First-principles data

Calculations on Cu₂ZnSiS₃Se (Cm, monoclinic) with PET-MAD-S 1.6 (machine-learned potential) yield a Voigt–Reuss–Hill shear modulus of 32.24 GPa, a Hill-averaged Young's modulus of 84.92 GPa, a Poisson's ratio ν_H in the Hill approximation of 0.317, a polycrystalline P-wave velocity of 5.229 km/s, an aggregate shear-wave velocity V_S of 2.707 km/s and a Debye temperature derived from elastic moduli of 340.1 K.
With PET-MAD-S 1.6 (machine-learned potential), we obtain for TiIr2Al8 (Immm) a Voigt–Reuss–Hill shear modulus of 76.38 GPa, a Hill-averaged Young's modulus of 189.2 GPa and a Poisson's ratio ν_H in the Hill approximation of 0.238.
With EAM (force field), we obtain for PdNiCu2 (R-3m) a Voigt–Reuss–Hill shear modulus of 41.58 GPa, a Hill-averaged Young's modulus of 113.1 GPa, an elastic tensor component C11 of 206.9 GPa, an elastic tensor component C12 of 106.3 GPa, an elastic tensor component C13 of 88.05 GPa and an elastic tensor component C33 of 235.3 GPa.
With PET-OMat-S (machine-learned potential), we obtain for Fe₁₃Co₂Ir (P4/mmm, tetragonal) a Voigt–Reuss–Hill shear modulus of 87.96 GPa, a Hill-averaged Young's modulus of 222.4 GPa, an elastic tensor component C11 of 241.2 GPa, an elastic tensor component C12 of 115.0 GPa, an elastic tensor component C13 of 115.2 GPa and an elastic tensor component C33 of 240.5 GPa.
Calculations on Na₂LiRhH₆ (Fm3̄m, cubic) with LDA yield a Voigt–Reuss–Hill shear modulus of 36.94 GPa, a Hill-averaged Young's modulus of 87.80 GPa, an elastic tensor component C11 of 92.00 GPa, an elastic tensor component C12 of 24.44 GPa, an elastic tensor component C44 of 39.21 GPa and a Poisson's ratio ν_H in the Hill approximation of 0.188.
Calculations on MnFeNi6 (P4/mmm) with MEAM (force field) yield a Voigt–Reuss–Hill shear modulus of 82.13 GPa, a Hill-averaged Young's modulus of 213.9 GPa, an elastic tensor component C11 of 259.6 GPa, an elastic tensor component C12 of 140.5 GPa, an elastic tensor component C13 of 140.6 GPa and an elastic tensor component C33 of 261.2 GPa.
Calculations on Ga₆Al₂P₅Sb₃ (R3m, rhombohedral) with PET-OMAD-S (machine-learned potential) yield a Voigt–Reuss–Hill shear modulus of 33.51 GPa, a Hill-averaged Young's modulus of 85.74 GPa, an elastic tensor component C11 of 110.5 GPa, an elastic tensor component C12 of 42.15 GPa, an elastic tensor component C13 of 36.44 GPa and an elastic tensor component C33 of 132.9 GPa.
With PET-OMat-S (machine-learned potential), we obtain for La₄Co₂PdAuC₂ (I4/mmm, tetragonal) a Voigt–Reuss–Hill shear modulus of 33.21 GPa, a Hill-averaged Young's modulus of 88.85 GPa, a highest zone-center phonon frequency of the computed cell of 754.9 1/cm, a Poisson's ratio ν_H in the Hill approximation of 0.338, a polycrystalline P-wave velocity of 4.115 km/s and an aggregate shear-wave velocity V_S of 2.037 km/s.
Calculations on TiCu₃Ni₂ (R3m, rhombohedral) with SevenNet-l3i5 (machine-learned potential) yield a Voigt–Reuss–Hill shear modulus of 61.15 GPa, a Hill-averaged Young's modulus of 165.9 GPa, a highest zone-center phonon frequency of the computed cell of 420.9 1/cm, a mixing energy relative to TiCu₅ and TiNi₅ in the F4̄3m structure of 2.083 meV atom⁻¹, a Poisson's ratio ν_H in the Hill approximation of 0.357 and a polycrystalline P-wave velocity of 5.876 km/s.
With MACE-MPA-0 (machine-learned potential), we obtain for SrCo₂Ga₂ (P4/nmm, tetragonal) a Voigt–Reuss–Hill shear modulus of 27.79 GPa, a Hill-averaged Young's modulus of 73.52 GPa, an elastic tensor component C11 of 118.6 GPa, an elastic tensor component C12 of 36.81 GPa, an elastic tensor component C13 of 57.35 GPa and an elastic tensor component C33 of 83.75 GPa.
With MACE-MPA-0 (machine-learned potential), we obtain for Zr₅TiPt₄Ni₂ (Pm, monoclinic) a Voigt–Reuss–Hill shear modulus of 36.98 GPa, a Hill-averaged Young's modulus of 101.8 GPa, a highest zone-center phonon frequency of the computed cell of 201.8 1/cm, a Poisson's ratio ν_H in the Hill approximation of 0.377, a polycrystalline P-wave velocity of 4.181 km/s and an aggregate shear-wave velocity V_S of 1.858 km/s.
Calculations on Ba2Cu6P3 (P-62m) with SevenNet-0 (machine-learned potential) yield a Voigt–Reuss–Hill shear modulus of 15.47 GPa, a Hill-averaged Young's modulus of 41.05 GPa, an elastic tensor component C11 of 50.79 GPa, an elastic tensor component C12 of 34.58 GPa, an elastic tensor component C13 of 20.67 GPa and an elastic tensor component C33 of 111.0 GPa.
Calculations on AlGaSe3 (Cc) with PET-MAD-S 1.6 (machine-learned potential) yield a Voigt–Reuss–Hill shear modulus of 18.22 GPa, a Hill-averaged Young's modulus of 45.09 GPa, a highest zone-center phonon frequency of the computed cell of 422.9 1/cm, a mixing energy relative to Ga₂Se₃ and Al₂Se₃ in the I41md structure of 0.894 meV atom⁻¹, a Poisson's ratio ν_H in the Hill approximation of 0.237 and a polycrystalline P-wave velocity of 3.649 km/s.
Calculations on NbVCo2 (P4/mmm) with PET-OMat-S (machine-learned potential) yield a Voigt–Reuss–Hill shear modulus of 68.73 GPa, a Hill-averaged Young's modulus of 182.6 GPa, an elastic tensor component C11 of 248.6 GPa, an elastic tensor component C12 of 131.4 GPa, an elastic tensor component C13 of 139.5 GPa and an elastic tensor component C33 of 284.6 GPa.
Calculations on MgCd₄O₅ (I4̄, tetragonal) with SevenNet-l3i5 (machine-learned potential) yield a Voigt–Reuss–Hill shear modulus of 23.59 GPa, a Hill-averaged Young's modulus of 65.63 GPa, an elastic tensor component C11 of 124.8 GPa, an elastic tensor component C12 of 82.86 GPa, an elastic tensor component C13 of 93.04 GPa and an elastic tensor component C33 of 116.0 GPa.
Calculations on Co₃PdNi (Cmcm, orthorhombic) with MACE-MPA-0 (machine-learned potential) yield a Voigt–Reuss–Hill shear modulus of 63.96 GPa, a Hill-averaged Young's modulus of 172.1 GPa, a Poisson's ratio ν_H in the Hill approximation of 0.346, a polycrystalline P-wave velocity of 5.356 km/s, an aggregate shear-wave velocity V_S of 2.601 km/s and a Debye temperature derived from elastic moduli of 379.9 K.
With PET-OMAD-S (machine-learned potential), we obtain for Lu₃Te₂SeH₃ (R32, rhombohedral) a Voigt–Reuss–Hill shear modulus of 40.34 GPa, a Hill-averaged Young's modulus of 100.3 GPa, a highest zone-center phonon frequency of the computed cell of 1065 1/cm, a mixing energy relative to LuTeH and LuSeH in the P6̄m2 structure of 23.64 meV atom⁻¹, a Poisson's ratio ν_H in the Hill approximation of 0.243 and a polycrystalline P-wave velocity of 3.551 km/s.
With PET-MAD-S 1.6 (machine-learned potential), we obtain for AlB₂P₂As (C2, monoclinic) a Voigt–Reuss–Hill shear modulus of 91.57 GPa, a Hill-averaged Young's modulus of 217.9 GPa, a Poisson's ratio ν_H in the Hill approximation of 0.190, a calculated Vickers hardness (empirical relation) of 13.83 GPa, a polycrystalline P-wave velocity of 8.322 km/s and an aggregate shear-wave velocity V_S of 5.151 km/s.
With GGA-PBEsol, we obtain for Sr₅SnSe₆ (C2/m, monoclinic) a Voigt–Reuss–Hill shear modulus of 27.81 GPa, a Hill-averaged Young's modulus of 69.68 GPa, a Poisson's ratio ν_H in the Hill approximation of 0.253, a polycrystalline P-wave velocity of 4.164 km/s and an aggregate shear-wave velocity V_S of 2.395 km/s.
Calculations on Ti2VIr3 (P4/mmm) with PET-OMAD-S (machine-learned potential) yield a Voigt–Reuss–Hill shear modulus of 85.94 GPa, a Hill-averaged Young's modulus of 230.8 GPa, an elastic tensor component C11 of 406.5 GPa, an elastic tensor component C12 of 129.0 GPa, an elastic tensor component C13 of 189.3 GPa and an elastic tensor component C33 of 371.1 GPa.
With PET-OMat-S+D3(BJ) (machine-learned potential), we obtain for NaAgTeI₆ (R3, rhombohedral) a Voigt–Reuss–Hill shear modulus of 7.38 GPa, a Hill-averaged Young's modulus of 18.96 GPa, a highest zone-center phonon frequency of the computed cell of 165.2 1/cm, a mixing energy relative to Ag₂TeI₆ and Na₂TeI₆ in the R3̄ structure of 2.929 meV atom⁻¹ and a Poisson's ratio ν_H in the Hill approximation of 0.285.
Calculations on Pt₃Ni₄ (R3m, rhombohedral) with MEAM (force field) yield a Voigt–Reuss–Hill shear modulus of 75.85 GPa, a Hill-averaged Young's modulus of 204.8 GPa, an elastic tensor component C11 of 365.6 GPa, an elastic tensor component C12 of 184.0 GPa, an elastic tensor component C13 of 164.8 GPa and an elastic tensor component C33 of 300.4 GPa.
With PET-OMat-S (machine-learned potential), we obtain for Zr₁₀Ga₂CdIn₃ (Fmm2, orthorhombic) a Voigt–Reuss–Hill shear modulus of 36.76 GPa, a Hill-averaged Young's modulus of 98.05 GPa, a highest zone-center phonon frequency of the computed cell of 214.7 1/cm, a mixing energy relative to Zr₅GaCd₂ and Zr₅GaIn₂ in the I4/mcm structure of -0.545 meV atom⁻¹, a Poisson's ratio ν_H in the Hill approximation of 0.334 and a polycrystalline P-wave velocity of 4.529 km/s.
Calculations on RuNiPt4 (Amm2) with SevenNet-0 (machine-learned potential) yield a Voigt–Reuss–Hill shear modulus of 54.84 GPa, a Hill-averaged Young's modulus of 152.6 GPa, a highest zone-center phonon frequency of the computed cell of 182.2 1/cm, a mixing energy relative to RuNi₅ and RuPt₅ in the Amm2 structure of -16.26 meV atom⁻¹, a Poisson's ratio ν_H in the Hill approximation of 0.391 and a polycrystalline P-wave velocity of 4.149 km/s.
With vdW-DF3-opt2, we obtain for CsKH₂Br₄ (I422, tetragonal) a Voigt–Reuss–Hill shear modulus of 4.93 GPa, a Hill-averaged Young's modulus of 13.22 GPa, a highest zone-center phonon frequency of the computed cell of 903.9 1/cm, a mixing energy relative to KHBr₂ and CsHBr₂ in the I4/mcm structure of 16.32 meV atom⁻¹ and a Poisson's ratio ν_H in the Hill approximation of 0.340.
Calculations on V₄Cr₃Mo₂ (Cm, monoclinic) with SevenNet-l3i5 (machine-learned potential) yield a Voigt–Reuss–Hill shear modulus of 46.59 GPa, a Hill-averaged Young's modulus of 130.4 GPa, a highest zone-center phonon frequency of the computed cell of 266.4 1/cm, a mixing energy relative to V₄Mo₅ and V₄Cr₅ in the C2/m structure of 23.34 meV atom⁻¹, a Poisson's ratio ν_H in the Hill approximation of 0.400 and a polycrystalline P-wave velocity of 6.021 km/s.
With PET-OMat-S (machine-learned potential), we obtain for CuAgHPS₄ (P1, triclinic) a Voigt–Reuss–Hill shear modulus of 18.46 GPa, a Hill-averaged Young's modulus of 46.32 GPa, a highest zone-center phonon frequency of the computed cell of 2468 1/cm, a mixing energy relative to Ag₂HPS₄ and Cu₂HPS₄ in the P1 structure of -0.213 meV atom⁻¹, a Poisson's ratio ν_H in the Hill approximation of 0.255 and a polycrystalline P-wave velocity of 3.927 km/s.
With PET-OMAD-S (machine-learned potential), we obtain for Cs₄BeP₂ (R3̄m, rhombohedral) a Voigt–Reuss–Hill shear modulus of 6.92 GPa, a Hill-averaged Young's modulus of 18.12 GPa, an elastic tensor component C11 of 26.19 GPa, an elastic tensor component C12 of 12.65 GPa, an elastic tensor component C13 of 7.67 GPa and an elastic tensor component C33 of 33.93 GPa.
With PET-MAD-S 1.6+D3(BJ) (machine-learned potential), we obtain for Ca₆SeTe₅ (C2/m, monoclinic) a Voigt–Reuss–Hill shear modulus of 28.48 GPa, a Hill-averaged Young's modulus of 69.87 GPa, a highest zone-center phonon frequency of the computed cell of 234.8 1/cm, a Poisson's ratio ν_H in the Hill approximation of 0.227, a polycrystalline P-wave velocity of 4.327 km/s and an aggregate shear-wave velocity V_S of 2.572 km/s.
With MACE-MPA-0 (machine-learned potential), we obtain for In3GaAs4 (Pm-3m) a Voigt–Reuss–Hill shear modulus of 28.20 GPa, a Hill-averaged Young's modulus of 73.99 GPa, a Poisson's ratio ν_H in the Hill approximation of 0.312, a polycrystalline P-wave velocity of 3.954 km/s, an aggregate shear-wave velocity V_S of 2.067 km/s and a Debye temperature derived from elastic moduli of 244.0 K.
With SevenNet-0 (machine-learned potential), we obtain for Sr2Sc2O5 (C2/m) a Voigt–Reuss–Hill shear modulus of 41.41 GPa, a Hill-averaged Young's modulus of 105.3 GPa, a Poisson's ratio ν_H in the Hill approximation of 0.271, a polycrystalline P-wave velocity of 5.614 km/s, an aggregate shear-wave velocity V_S of 3.146 km/s and a Debye temperature derived from elastic moduli of 420.6 K.
With PET-MAD-S 1.6 (machine-learned potential), we obtain for Zr8In4AlGa3 (I4/mmm) a Voigt–Reuss–Hill shear modulus of 45.34 GPa, a Hill-averaged Young's modulus of 117.0 GPa, a highest zone-center phonon frequency of the computed cell of 318.3 1/cm, a mixing energy relative to Zr₂InAl and Zr₂InGa in the P4/mmm structure of -0.652 meV atom⁻¹, a Poisson's ratio ν_H in the Hill approximation of 0.290 and a polycrystalline P-wave velocity of 4.594 km/s.